Relaxed structures from a DFT study of a Si vacancy near the interface of HfO2/SiO2 on Si0.75Ge0.25(001) strained to Si

They can include metastable forms and reference structures, such as a clean host or a free molecule. Learned potentials proposed many of the starting structures, and made any amorphous part.

A periodic cell (Ge22H4Hf33O130Si99, charge -1, net moment 1 μB), relaxed in r2SCAN:
288
Lattice="10.8885 0 0 0 10.8885 0 1.0626 -0.3853 38.1647" pbc="T T T"
O 2.826 2.77 0.055
O 8.294 8.139 0.1
Si 4.035 3.863 0.222
Si 9.461 9.272 0.198
Si 1.582 1.75 0.325
Si 1.983 7.058 0.296
Si 4.05 9.389 0.271
Si 7.19 6.985 0.394
Si 7.487 1.8 0.487
Si 9.125 3.569 0.477
Ge 2.81 0.057 1.533
Si 0.225 8.137 1.494
Si 8.497 0.05 1.634
Si 5.659 2.773 1.601
Si 3.054 5.506 1.636
Ge 5.57 8.182 1.619
Ge 8.286 5.391 1.719
Ge 0.051 2.757 1.756
Si 4.274 1.378 2.93
Ge 1.537 4.213 2.993
Si 9.784 6.79 2.952
Si 1.499 9.525 2.962
Ge 6.998 9.613 2.965
Si 6.897 4.095 3.123
Si 4.318 6.81 3.104
Si 9.746 1.299 3.169
Ge 2.911 2.736 4.349
Ge 8.377 8.154 4.34
Si 5.59 0.045 4.364
Si 8.321 2.718 4.421
Si 0.176 5.511 4.425
Si 2.889 8.203 4.36
Si 0.236 -0.042 4.46
Si 5.632 5.473 4.505
Si 6.947 1.373 5.745
Si 1.537 6.861 5.744
Si 1.565 1.371 5.795
Si 4.236 4.108 5.774
Si 9.707 4.104 5.773
Si 7.018 6.828 5.822
Si 9.713 9.521 5.758
Si 4.258 9.555 5.759
Ge 8.324 -0.003 7.119
Ge 5.58 2.719 7.141
Si 11.073 2.738 7.144
Ge 2.873 5.482 7.14
Si 2.936 0.044 7.162
Si 8.387 5.476 7.178
Si 5.625 8.198 7.151
Ge 11.042 8.159 7.16
Si 9.713 1.363 8.496
Si 1.516 4.111 8.536
Ge 6.97 4.115 8.537
Si 4.27 6.829 8.521
Si 6.974 9.534 8.549
Ge 1.534 9.576 8.546
Si 4.254 1.373 8.588
Si 9.706 6.819 8.601
Si 5.654 0.022 9.922
Si 11.001 0.016 9.914
Ge 8.343 2.672 9.921
Si 2.905 2.799 9.903
Si 5.586 5.485 9.906
Si 11.085 5.462 9.941
Si 8.326 8.197 9.942
Ge 2.916 8.172 9.954
Si 1.5 1.415 11.159
Si 9.65 4.143 11.225
Si 4.296 4.113 11.332
Si 6.971 6.795 11.253
Si 4.327 9.558 11.281
Si 6.957 1.341 11.38
Si 1.539 6.812 11.365
Si 9.653 9.571 11.365
Ge 2.925 0.118 12.515
Ge 10.98 2.715 12.541
Ge 8.081 5.226 12.646
Si 5.759 2.85 12.705
Si 3 5.529 12.725
Ge 5.647 8.151 12.7
Si 10.996 8.157 12.694
Si 8.284 0.002 12.839
Ge 1.516 4.112 13.885
Si 9.533 6.751 13.943
Si 1.548 9.612 13.862
Si 4.325 1.404 14.004
Si 9.56 1.543 14.096
Si 4.402 6.782 14.232
Ge 6.963 9.447 14.344
Si 2.642 2.527 15.175
Si 10.838 5.294 15.178
Si 0.435 0.298 15.265
Si 3.219 8.744 15.325
Si 5 10.438 15.346
Si 8.467 3.302 15.438
O 7.168 4.348 15.443
Si 6.343 5.794 15.557
Si 8.033 7.584 15.579
O 1.56 1.41 15.702
O 9.779 4.203 15.861
H 0.695 6 16.249
O 3.116 3.305 16.533
O 8.122 2.305 16.697
O 11.101 10.348 16.674
H 5.241 -0.038 16.762
O 2.387 8.696 16.793
O 5.502 5.654 16.976
O 8.683 7.829 17.121
Si 1.179 9.43 17.616
Si 2.664 3.428 18.072
Si 7.888 2.739 18.228
O 1.13 4.001 18.216
O 10.081 5.895 18.231
O 6.518 3.599 18.294
Si 5.414 4.774 18.315
Si 9.705 7.464 18.33
O 11.071 8.335 18.289
O 9.292 3.437 18.716
O 3.881 4.342 18.681
O 2.755 1.971 18.767
Si 10.568 4.469 18.824
O 1.883 10.327 18.786
O 7.511 1.46 19.121
Si 2.077 0.803 19.64
O 5.937 5.685 19.554
O 8.978 7.717 19.805
O 0.595 1.357 20.052
O 6.722 10.042 20.15
Si 7.584 0.521 20.411
O 10.806 4.691 20.408
O 9.181 0.241 20.616
O 2.933 0.56 20.997
Si 6.412 5.185 21.014
Si 10.435 1.042 21.211
O 7.861 4.524 21.252
Si 9.21 7.972 21.39
Hf 6.038 8.769 21.465
O 5.315 4.129 21.618
O 7.116 1.189 21.802
O 3.282 5.735 21.833
O 6.411 6.639 21.761
O 10.385 8.931 21.751
Hf 9.753 4.459 21.983
O 10.052 2.403 22.087
O 4.186 8.207 22.066
O 7.881 8.558 22.24
O 2.866 3.125 22.318
O 9.346 6.566 22.258
O 1.583 7.68 22.305
Si 3.912 4.339 22.357
O 11.108 0.273 22.478
Si 3.043 7.163 22.536
O 5.433 10.244 22.727
Hf 3.151 1.012 22.905
O 11.315 4.805 23.319
Hf 0.72 9.217 23.273
O 2.615 9.94 23.437
Hf 7.611 6.62 23.53
Hf 6.601 0.829 23.68
O 4.91 1.917 23.721
O 1.62 1.797 23.899
O 3.863 4.565 24.018
O 6.494 4.981 23.996
Hf 10.46 1.522 24.108
O 8.883 4.855 24.137
O 8.432 1.959 24.176
O 3.368 7.178 24.212
O 5.904 7.593 24.25
Hf 1.865 3.808 24.337
Hf 4.468 9.172 24.282
O 11.496 7.811 24.815
Hf 10.456 6.019 24.903
O 10.652 10.579 24.881
O 8.768 7.452 24.97
O 6.243 10.131 25.045
O 3.736 0.307 25.225
Hf 7.527 3.584 25.18
Hf 5.059 5.896 25.153
O 11.017 3.049 25.416
O 1.401 5.458 25.638
O 6.591 1.653 25.695
Hf 4.553 2.172 25.856
O 2.733 2.991 26.065
O 5.605 3.984 26.105
Hf 2.179 7.3 26.171
O 3.733 8.753 26.189
O 6.726 6.246 26.49
O 3.78 6.003 26.675
O 8.62 9.755 26.688
O 9.814 5.977 26.779
Hf 6.837 -0.26 26.909
Hf 10.541 10.402 26.939
O 1.47 0.755 27.003
Hf 8.316 7.57 26.955
O 1.296 9.1 27.027
O 8.014 3.736 27.073
Hf 3.039 10.456 27.06
O 9.939 1.432 27.189
Hf 0.955 2.694 27.315
O 4.703 0.885 27.509
O 6.504 8.804 27.712
Hf 6.526 4.895 28.058
O 1.965 6.889 28.232
O 9.985 7.928 28.187
O 7.277 1.116 28.346
O 10.405 3.89 28.361
Hf 8.893 2.472 28.536
O 2.251 3.774 28.478
O 4.913 3.666 28.634
Hf 3.397 5.451 28.657
O 8.04 6.15 28.715
Hf 9.972 5.83 28.913
O 5.239 6.376 29.009
O 2.784 9.704 29.027
O 10.635 10.316 29.025
Hf 0.848 8.492 29.135
Hf 5.606 1.865 29.357
O 0.934 1.846 29.5
Hf 5.769 8.317 29.542
O 7.311 3.445 29.56
O 5.42 10.474 29.817
O 3.735 1.492 30.048
O 11.086 6.913 30.271
O 9.289 1.86 30.431
Hf 2.362 2.951 30.356
O 2.908 5.095 30.539
O 7.388 8.19 30.514
Hf 10.907 0.468 30.739
Hf 3.617 10.35 30.678
O 9.544 4.648 30.886
O 4.409 8.456 31.044
O 0.921 9.341 31.043
O 5.854 2.486 31.391
Hf 7.934 3.223 31.551
O 1.952 0.836 31.75
O 1.055 3.666 31.807
Si 10.577 4.483 32.109
Si 7.713 8.381 32.085
O 3.502 3.359 32.223
O 7.07 4.91 32.211
O 9.173 7.815 32.346
Hf 11.166 7.848 32.299
O 9.883 0.071 32.428
O 2.392 7.193 32.412
O 7.466 9.927 32.46
Hf 2.514 5.163 32.616
Si 4.834 2.581 32.666
O 7.805 1.679 32.773
O 11.234 5.792 32.777
O 6.498 7.568 32.896
O 3.21 9.817 32.854
O 4.264 1.093 33.027
Si 8.41 0.222 33.073
Si 2.748 0.456 33.143
O 4.72 5.923 33.084
Hf 4.052 7.931 33.116
O 9.744 3.567 33.199
Si 6.37 5.915 33.23
O 5.439 3.303 33.996
O 11.187 8.711 34.081
O 1.916 0.763 34.453
O 2.438 5.171 34.574
O 7.179 5.816 34.641
O 8.256 0.042 34.694
Si 9.966 3.415 34.867
O 3.411 7.581 34.966
O 11.496 2.868 35.187
O 8.771 2.486 35.394
O 9.627 4.897 35.4
O 9.249 7.451 35.373
O 3.477 2.525 35.457
Si 5.104 2.781 35.526
Si 10.745 8.124 35.514
O 6.179 1.543 35.648
Si 1.944 1.946 35.576
Si 8.479 6.044 35.605
Si 2.429 6.423 35.598
Si 7.792 1.217 35.705
O 11.808 6.955 35.856
O 5.435 3.777 36.771
O 10.805 9.196 36.758
O 1.843 1.259 37.033
O 2.828 5.849 37.064
O 7.857 5.971 37.098
O 8.113 0.754 37.205
H 5.76 9.574 37.222
H 10.677 3.606 37.315
O 3.997 7.906 37.954

A periodic cell (Ge22H4Hf33O130Si99), relaxed in HSE06:
288
Lattice="10.8885 0 0 0 10.8885 0 1.0626 -0.3853 38.1647" pbc="T T T"
O 2.827 2.759 0.102
O 8.294 8.13 0.149
Si 4.034 3.85 0.233
Si 9.462 9.259 0.209
Si 1.583 1.738 0.336
Si 1.983 7.056 0.295
Si 4.046 9.386 0.28
Si 7.187 6.976 0.405
Si 7.482 1.79 0.499
Si 9.113 3.554 0.496
Ge 2.808 0.049 1.549
Si 0.225 8.127 1.502
Si 8.496 0.04 1.638
Si 5.658 2.765 1.615
Si 3.052 5.501 1.636
Ge 5.562 8.173 1.627
Ge 8.275 5.376 1.735
Ge 10.932 2.743 1.764
Si 4.276 1.37 2.934
Si 9.783 6.776 2.949
Ge 1.532 4.209 2.986
Si 1.494 9.514 2.969
Ge 6.994 9.606 2.963
Si 6.889 4.082 3.142
Si 4.312 6.799 3.11
Si 9.742 1.284 3.175
Ge 2.907 2.731 4.339
Ge 8.373 8.141 4.329
Si 5.588 0.036 4.362
Si 8.321 2.703 4.426
Si 0.168 5.499 4.42
Si 2.885 8.193 4.362
Si 5.622 5.466 4.515
Si 0.233 10.834 4.465
Si 6.946 1.355 5.746
Si 1.524 6.851 5.733
Si 9.71 9.5 5.748
Si 1.57 1.363 5.785
Si 4.222 4.099 5.773
Si 9.708 4.092 5.77
Si 7.015 6.824 5.819
Si 4.256 9.552 5.751
Ge 8.324 -0.033 7.111
Ge 5.573 2.706 7.127
Si 11.082 2.725 7.132
Ge 2.849 5.473 7.133
Si 5.621 8.201 7.14
Si 2.937 0.038 7.154
Si 8.387 5.469 7.164
Ge 11.039 8.149 7.155
Si 9.736 1.327 8.461
Si 1.504 4.097 8.542
Ge 6.966 4.106 8.511
Si 4.244 6.842 8.485
Ge 1.534 9.57 8.534
Si 4.253 1.366 8.58
Si 9.701 6.805 8.592
Si 6.969 9.52 8.555
Si 5.553 5.488 9.839
Si 5.649 0.018 9.919
Si 11.01 0.002 9.911
Ge 8.351 2.632 9.85
Si 2.905 2.785 9.899
Si 11.072 5.459 9.943
Ge 2.91 8.175 9.949
Si 8.333 8.178 9.942
Si 1.511 1.401 11.157
Si 9.656 4.059 11.182
Si 6.898 6.794 11.205
Si 7 1.329 11.346
Si 4.285 4.153 11.293
Si 4.329 9.557 11.279
Si 1.534 6.804 11.357
Si 9.653 9.561 11.358
Ge 2.97 0.146 12.521
Ge 10.993 2.693 12.546
Ge 8.014 5.153 12.506
Si 5.867 2.961 12.592
Si 3.006 5.547 12.725
Si 10.969 8.122 12.678
Ge 5.647 8.154 12.702
Si 8.301 -0.004 12.836
Si 1.551 9.601 13.847
Ge 1.52 4.12 13.868
Si 9.459 6.687 13.937
Si 4.411 1.489 14.005
Si 9.571 1.534 14.102
Si 4.409 6.797 14.24
Ge 6.974 9.446 14.332
Si 0.461 0.292 15.248
Si 2.67 2.554 15.162
Si 10.822 5.276 15.162
O 7.209 4.383 15.321
Si 3.231 8.771 15.315
Si 5.025 10.471 15.323
Si 8.473 3.29 15.444
O 1.624 1.381 15.609
Si 6.339 5.797 15.568
Si 8.013 7.584 15.592
O 9.792 4.171 15.848
H 0.655 6.04 16.205
O 3.087 3.314 16.534
H 5.285 -0.033 16.741
O 8.078 2.315 16.682
O 11.139 10.371 16.663
O 2.413 8.723 16.776
O 5.506 5.601 16.964
O 8.702 7.83 17.097
Si 1.202 9.444 17.613
Si 2.638 3.432 18.078
Si 7.871 2.732 18.231
O 1.11 4.012 18.206
O 10.089 5.906 18.21
O 11.087 8.338 18.243
O 6.486 3.563 18.28
Si 5.401 4.748 18.327
Si 9.721 7.473 18.324
O 9.268 3.458 18.671
O 3.862 4.341 18.672
O 2.723 1.973 18.755
Si 10.55 4.478 18.824
O 1.899 10.329 18.781
O 7.525 1.446 19.11
O 5.942 5.661 19.543
Si 2.069 0.804 19.649
O 9.004 7.74 19.787
O 0.579 1.33 20.048
O 6.707 10.045 20.14
Si 7.573 0.514 20.414
O 10.772 4.683 20.399
O 9.168 0.239 20.621
O 2.931 0.578 20.992
Si 6.404 5.187 21.021
Si 10.422 1.036 21.218
O 7.845 4.52 21.256
Si 9.211 7.975 21.383
Hf 6.026 8.777 21.467
O 5.298 4.144 21.618
O 6.402 6.646 21.744
O 7.1 1.188 21.794
O 3.272 5.749 21.841
O 10.383 8.925 21.765
Hf 9.738 4.459 21.997
O 4.18 8.214 22.048
O 10.048 2.402 22.08
O 9.329 6.563 22.232
O 7.878 8.554 22.217
O 2.864 3.141 22.328
O 1.585 7.696 22.31
Si 3.902 4.357 22.368
O 11.091 0.273 22.483
Si 3.042 7.179 22.54
O 5.44 10.241 22.737
Hf 3.14 1.026 22.909
O 11.296 4.802 23.323
Hf 0.722 9.224 23.282
O 2.619 9.953 23.433
Hf 7.605 6.634 23.524
Hf 6.596 0.838 23.681
O 4.896 1.911 23.723
O 1.607 1.811 23.887
O 3.857 4.583 24.021
O 6.492 4.999 24
Hf 10.456 1.532 24.111
O 8.875 4.865 24.124
O 8.424 1.974 24.171
O 3.371 7.2 24.211
O 5.901 7.604 24.243
Hf 1.859 3.819 24.346
Hf 4.464 9.188 24.295
O 11.492 7.817 24.82
Hf 10.448 6.026 24.907
O 10.654 10.597 24.887
O 8.765 7.446 24.966
O 6.24 10.15 25.053
O 3.729 0.311 25.238
Hf 7.516 3.597 25.185
Hf 5.059 5.906 25.161
O 11.019 3.051 25.421
O 1.395 5.471 25.63
O 6.584 1.67 25.682
Hf 4.547 2.173 25.858
O 2.727 2.994 26.06
O 5.598 3.993 26.102
Hf 2.177 7.307 26.178
O 3.724 8.764 26.194
O 6.721 6.252 26.495
O 3.773 6.016 26.677
O 8.625 9.758 26.69
O 9.807 5.983 26.781
Hf 6.843 -0.256 26.916
Hf 10.545 10.417 26.947
O 1.47 0.76 27.017
Hf 8.318 7.571 26.959
O 1.295 9.107 27.037
O 8.001 3.74 27.08
Hf 3.035 10.46 27.077
O 9.943 1.443 27.203
Hf 0.95 2.697 27.324
O 4.703 0.896 27.51
O 6.518 8.813 27.724
Hf 6.525 4.905 28.065
O 1.96 6.891 28.233
O 9.986 7.919 28.194
O 7.271 1.127 28.342
O 10.399 3.896 28.367
Hf 8.886 2.481 28.543
O 2.252 3.771 28.484
O 4.918 3.677 28.641
Hf 3.394 5.453 28.659
O 8.039 6.158 28.716
Hf 9.97 5.839 28.916
O 5.23 6.387 29.011
O 2.782 9.705 29.04
O 10.635 10.315 29.026
Hf 0.844 8.495 29.14
Hf 5.603 1.871 29.36
O 0.93 1.851 29.518
O 7.308 3.446 29.571
Hf 5.776 8.324 29.552
O 5.414 10.474 29.809
O 3.739 1.496 30.058
O 11.081 6.918 30.276
O 9.276 1.853 30.432
Hf 2.362 2.955 30.364
O 2.901 5.09 30.539
O 7.388 8.203 30.532
Hf 10.9 0.467 30.742
Hf 3.622 10.356 30.686
O 9.55 4.631 30.915
O 0.904 9.341 31.046
O 4.423 8.472 31.06
O 5.861 2.478 31.405
Hf 7.935 3.22 31.56
O 1.953 0.828 31.758
O 1.069 3.668 31.824
Si 10.589 4.476 32.13
Si 7.721 8.389 32.098
O 3.514 3.369 32.222
O 7.076 4.903 32.239
Hf 11.166 7.845 32.302
O 9.886 0.077 32.436
O 2.403 7.197 32.42
O 9.178 7.823 32.356
O 7.474 9.931 32.482
Hf 2.522 5.17 32.617
Si 4.834 2.581 32.671
O 7.82 1.685 32.793
O 11.247 5.792 32.778
O 6.513 7.57 32.91
O 3.219 9.823 32.862
O 4.256 1.101 33.036
Si 8.418 0.227 33.085
Si 2.747 0.456 33.149
O 4.736 5.935 33.099
Hf 4.061 7.936 33.123
O 9.774 3.566 33.234
Si 6.383 5.922 33.245
O 5.429 3.293 34.01
O 11.187 8.697 34.095
O 1.919 0.766 34.46
O 2.445 5.182 34.577
O 8.267 0.044 34.707
O 7.188 5.823 34.657
Si 9.982 3.409 34.893
O 3.424 7.588 34.977
O 11.508 2.863 35.234
O 8.795 2.475 35.423
O 9.626 4.883 35.435
O 9.264 7.437 35.404
O 3.484 2.507 35.49
Si 5.108 2.766 35.535
Si 10.756 8.114 35.525
Si 1.952 1.934 35.593
Si 8.485 6.037 35.62
Si 2.445 6.43 35.598
Si 7.804 1.216 35.714
O 6.194 1.543 35.658
O 11.829 6.962 35.88
O 5.435 3.752 36.793
O 10.803 9.18 36.78
O 1.858 1.236 37.048
O 2.841 5.853 37.068
O 7.858 5.971 37.114
O 8.105 0.755 37.221
H 5.76 9.575 37.239
H 10.667 3.603 37.341
O 3.986 7.914 37.977

A periodic cell (Ge22H4Hf33O130Si99, charge -1, net moment 1 μB), relaxed in HSE06:
288
Lattice="10.8885 0 0 0 10.8885 0 1.0626 -0.3853 38.1647" pbc="T T T"
O 2.829 2.758 0.08
O 8.298 8.133 0.127
Si 4.034 3.85 0.237
Si 9.464 9.262 0.213
Si 1.587 1.738 0.339
Si 1.985 7.059 0.303
Si 4.049 9.385 0.285
Si 7.192 6.982 0.408
Si 7.483 1.792 0.507
Si 9.116 3.555 0.499
Si 0.228 8.131 1.507
Ge 2.812 0.049 1.552
Si 8.496 0.04 1.644
Si 5.657 2.765 1.619
Si 3.054 5.501 1.641
Ge 5.567 8.175 1.632
Ge 8.284 5.383 1.735
Ge 0.048 2.747 1.766
Si 4.276 1.37 2.944
Ge 1.536 4.209 2.997
Si 9.788 6.782 2.96
Si 1.497 9.517 2.975
Ge 6.997 9.607 2.974
Si 6.894 4.087 3.136
Si 4.317 6.798 3.114
Si 9.745 1.288 3.178
Ge 8.379 8.145 4.344
Si 5.59 0.037 4.373
Ge 2.91 2.731 4.354
Si 8.322 2.71 4.425
Si 0.175 5.503 4.432
Si 2.89 8.195 4.366
Si 5.631 5.465 4.516
Si 0.235 10.838 4.469
Si 6.947 1.366 5.748
Si 1.536 6.854 5.745
Si 1.565 1.364 5.799
Si 4.234 4.1 5.778
Si 9.707 4.096 5.777
Si 7.019 6.82 5.827
Si 4.258 9.547 5.763
Si 9.713 9.512 5.761
Ge 8.325 -0.011 7.119
Ge 5.58 2.711 7.142
Si 11.074 2.731 7.145
Ge 2.871 5.476 7.141
Si 2.938 0.039 7.162
Si 8.389 5.469 7.179
Si 5.626 8.191 7.151
Ge 11.042 8.151 7.161
Si 9.715 1.355 8.493
Si 1.515 4.103 8.536
Ge 6.971 4.108 8.536
Si 4.272 6.823 8.517
Si 6.974 9.526 8.548
Ge 1.536 9.571 8.544
Si 4.254 1.366 8.588
Si 9.707 6.811 8.602
Si 5.656 0.014 9.917
Si 11.001 0.01 9.909
Ge 8.344 2.663 9.917
Si 2.906 2.794 9.9
Si 5.585 5.48 9.899
Si 11.086 5.456 9.939
Si 8.328 8.19 9.938
Ge 2.919 8.167 9.95
Si 1.5 1.408 11.148
Si 9.649 4.138 11.218
Si 6.972 6.788 11.241
Si 4.3 4.108 11.325
Si 4.33 9.553 11.276
Si 6.958 1.331 11.373
Si 1.542 6.805 11.359
Si 9.655 9.566 11.357
Ge 2.929 0.115 12.505
Ge 10.98 2.709 12.529
Ge 8.069 5.211 12.637
Si 5.769 2.851 12.695
Si 3.01 5.529 12.715
Ge 5.654 8.146 12.69
Si 10.997 8.151 12.68
Si 8.286 -0.005 12.829
Si 1.549 9.606 13.847
Ge 1.519 4.111 13.866
Si 9.527 6.748 13.921
Si 4.331 1.403 13.989
Si 9.556 1.541 14.082
Si 4.411 6.782 14.224
Ge 6.968 9.44 14.331
Si 0.435 0.294 15.242
Si 2.643 2.523 15.157
Si 10.832 5.291 15.151
Si 3.225 8.743 15.304
Si 5.003 10.432 15.323
Si 8.461 3.304 15.418
O 7.163 4.348 15.418
Si 6.349 5.796 15.547
Si 8.04 7.582 15.567
O 1.559 1.406 15.664
O 9.771 4.202 15.826
H 0.68 5.995 16.228
O 3.101 3.296 16.521
H 5.245 -0.051 16.74
O 8.119 2.31 16.678
O 11.114 10.352 16.654
O 2.399 8.704 16.774
O 5.517 5.655 16.97
O 8.692 7.829 17.107
Si 1.192 9.437 17.594
Si 2.657 3.433 18.057
Si 7.89 2.744 18.209
O 1.13 4.015 18.211
O 10.096 5.91 18.226
O 6.514 3.588 18.279
Si 5.418 4.768 18.301
Si 9.718 7.476 18.316
O 11.082 8.345 18.265
O 9.286 3.458 18.685
O 3.883 4.34 18.654
O 2.736 1.982 18.761
Si 10.567 4.48 18.813
O 1.891 10.334 18.765
O 7.534 1.466 19.111
O 5.937 5.668 19.546
Si 2.069 0.805 19.625
O 9.002 7.736 19.794
O 0.582 1.337 20.043
O 6.714 10.057 20.141
Si 7.577 0.531 20.404
O 10.788 4.683 20.398
O 9.168 0.244 20.632
O 2.925 0.576 20.98
Si 6.402 5.187 21.013
Si 10.429 1.04 21.21
O 7.846 4.53 21.268
Si 9.212 7.973 21.382
Hf 6.033 8.773 21.447
O 5.3 4.142 21.622
O 6.395 6.643 21.75
O 7.098 1.2 21.789
O 3.274 5.753 21.842
O 10.374 8.929 21.782
Hf 9.745 4.462 21.979
O 10.054 2.403 22.082
O 4.188 8.219 22.066
O 9.338 6.564 22.242
O 7.874 8.546 22.215
O 2.86 3.147 22.324
O 1.59 7.704 22.308
Si 3.903 4.359 22.363
O 11.106 0.279 22.477
Si 3.046 7.182 22.541
O 5.458 10.231 22.729
Hf 3.131 1.03 22.886
O 11.296 4.804 23.323
Hf 0.726 9.23 23.28
O 2.626 9.96 23.433
Hf 7.603 6.626 23.517
Hf 6.597 0.838 23.669
O 4.889 1.901 23.713
O 1.611 1.816 23.887
O 3.858 4.58 24.019
O 6.49 4.993 24.005
Hf 10.459 1.537 24.102
O 8.874 4.865 24.131
O 8.426 1.971 24.172
O 3.369 7.197 24.213
Hf 1.859 3.822 24.343
O 5.903 7.595 24.254
Hf 4.472 9.185 24.286
O 11.493 7.822 24.818
Hf 10.447 6.03 24.899
O 10.657 10.601 24.884
O 8.76 7.446 24.964
O 6.242 10.149 25.049
O 3.732 0.308 25.248
Hf 7.519 3.595 25.184
Hf 5.059 5.902 25.163
O 11.02 3.05 25.42
O 1.393 5.473 25.628
O 6.581 1.67 25.675
Hf 4.544 2.169 25.848
O 2.727 2.997 26.059
O 5.599 3.991 26.108
Hf 2.177 7.308 26.175
O 3.725 8.762 26.19
O 6.721 6.253 26.5
O 3.771 6.014 26.677
O 8.627 9.76 26.687
O 9.808 5.988 26.777
Hf 6.845 -0.252 26.908
Hf 10.548 10.419 26.943
O 1.474 0.76 27.017
Hf 8.319 7.57 26.954
O 1.297 9.109 27.036
O 8.002 3.741 27.08
Hf 3.039 10.459 27.075
O 9.945 1.444 27.204
Hf 0.953 2.698 27.321
O 4.706 0.902 27.511
O 6.516 8.82 27.721
Hf 6.526 4.905 28.065
O 1.961 6.894 28.232
O 9.986 7.922 28.192
O 7.273 1.131 28.338
O 10.402 3.899 28.364
Hf 8.889 2.483 28.542
O 2.252 3.775 28.482
O 4.918 3.684 28.65
Hf 3.396 5.456 28.659
O 8.041 6.158 28.715
Hf 9.973 5.841 28.912
O 5.232 6.393 29.01
O 2.786 9.706 29.042
O 10.638 10.317 29.024
Hf 0.845 8.497 29.139
Hf 5.605 1.873 29.358
O 0.932 1.854 29.517
Hf 5.776 8.329 29.549
O 7.31 3.447 29.57
O 5.418 10.481 29.812
O 3.739 1.5 30.055
O 11.083 6.919 30.272
O 9.28 1.855 30.43
Hf 2.364 2.959 30.362
O 2.9 5.093 30.538
O 7.388 8.206 30.528
Hf 10.902 0.469 30.741
Hf 3.624 10.361 30.688
O 9.553 4.633 30.91
O 0.903 9.342 31.045
O 4.426 8.476 31.058
O 5.861 2.482 31.403
Hf 7.937 3.223 31.561
O 1.954 0.829 31.755
O 1.069 3.668 31.823
Si 10.59 4.477 32.127
Si 7.723 8.389 32.094
O 3.516 3.371 32.219
O 7.077 4.907 32.234
O 9.18 7.823 32.347
Hf 11.169 7.848 32.305
O 9.887 0.081 32.434
O 2.405 7.198 32.417
O 7.478 9.932 32.479
Hf 2.523 5.171 32.619
Si 4.836 2.582 32.671
O 7.82 1.684 32.784
O 11.249 5.792 32.774
O 6.515 7.572 32.906
O 3.218 9.824 32.859
O 4.256 1.099 33.025
Si 8.42 0.229 33.085
Si 2.747 0.458 33.148
O 4.738 5.938 33.095
Hf 4.062 7.937 33.124
O 9.772 3.568 33.228
Si 6.386 5.923 33.244
O 5.431 3.294 34.008
O 11.183 8.703 34.091
O 1.919 0.768 34.457
O 2.451 5.187 34.575
O 8.267 0.047 34.704
O 7.191 5.825 34.654
Si 9.982 3.412 34.893
O 3.425 7.591 34.973
O 11.51 2.865 35.222
O 8.792 2.477 35.411
O 9.627 4.888 35.426
O 9.264 7.44 35.392
O 3.485 2.509 35.475
Si 5.109 2.769 35.538
Si 10.755 8.12 35.527
Si 1.953 1.935 35.594
Si 8.486 6.041 35.623
Si 2.446 6.433 35.602
Si 7.804 1.218 35.717
O 6.194 1.542 35.65
O 11.827 6.963 35.863
O 5.436 3.755 36.789
O 10.809 9.184 36.776
O 1.86 1.238 37.044
O 2.838 5.859 37.068
O 7.86 5.975 37.111
O 8.11 0.761 37.219
H 5.76 9.571 37.239
H 10.658 3.588 37.334
O 3.993 7.91 37.972
